Computed values

Formula & Symmetry & Method & net magnetic moment μ [μ_B/atom] \\
\hline
BiMn2OsO8 & Cmmm & r²SCAN+U & 0.00 \\
InNpI$_{6}$ & No. 5 & r²SCAN+rVV10 & 0.00 \\
Gd$_{4}$Si$_{2}$O$_{7}$S$_{3}$ & No. 141 & DFT (r2SCAN) & 0.00 \\
V$_{2}$NiPt$_{8}$ & No. 71 & DFT (r2SCAN) & 0.06 \\
Sc6MgCo2 & Immm & DFT (r2SCAN) & 0.00 \\
C15 LaRu2 & Fd-3m & DFT (r2SCAN) & 0.00 \\
CrMn$_{2}$Ir & No. 123 & DFT (r2SCAN) & 1.14 \\
monoclinic B$_{4}$CuLi$_{2}$O$_{10}$Pb$_{2}$ & C2/c & r²SCAN+U & 0.05 \\
Ba8As2P3 & Cmmm & r²SCAN+rVV10 & 0.07 \\
GaVSe$_{3}$ & No. 62 & DFT (r2SCAN) & 0.00 \\
Ti$_{4}$WAu$_{3}$ & No. 123 & DFT (r2SCAN) & 0.35 \\
C14H20CoN18S2 & P-1 & r²SCAN+rVV10 & 0.05 \\
BiNiNbO$_{5}$ & No. 2 & r²SCAN+U & 0.00 \\
Ta$_{2}$NbFe$_{8}$Ga & No. 156 & DFT (r2SCAN) & 1.33 \\
V2Rh5Si & Pbam & DFT (r2SCAN) & 0.00 \\
CaPu(BO3)2 & R-3 & r²SCAN+U & 0.40 \\
FeSc$_{4}$Br$_{5}$ & No. 134 & r²SCAN+rVV10 & 0.00 \\
InV$_{6}$Se$_{8}$ & No. 2 & DFT (r2SCAN) & 0.00 \\
LaY2Ru & Pnma & DFT (r2SCAN) & 0.06 \\
CsRb$_{2}$Pa$_{3}$S$_{8}$ & No. 8 & r²SCAN+rVV10 & 0.02 \\
CrFeNi$_{2}$ & No. 123 & DFT (r2SCAN) & 0.03 \\
FeCoGa$_{2}$ & No. 123 & DFT (r2SCAN) & 0.00 \\
NaCuPuS$_{3}$ & No. 63 & DFT (r2SCAN) & 0.67 \\
SrFe2Si2 & Fddd & DFT (r2SCAN) & 0.00 \\
MnCoPtGa & F-43m & DFT (r2SCAN) & 1.28 \\
MnPd14Sb & P4/mmm & DFT (r2SCAN) & 0.00 \\
Na2Mn2CrO6 & C2 & r²SCAN+U & 0.18 \\
ZrVRu$_{2}$ & No. 225 & DFT (r2SCAN) & 0.00 \\
K$_{6}$O$_{3}$Cl & No. 11 & r²SCAN+rVV10 & 0.10 \\
AgMnAuO$_{4}$ & No. 74 & r²SCAN+U & 0.00 \\
BaLa$_{2}$Co & No. 164 & DFT (r2SCAN) & 0.13 \\
GaV2O4 & I41/amd & r²SCAN+U & 0.00 \\